Simulation summary

Au3GeSb (No. 2), (010) facet, slab thickness = 18.7 Å / MACE-MPA-0 (machine-learned potential) (remark: doubtful) / surface energy σ: 0.26 J/m^2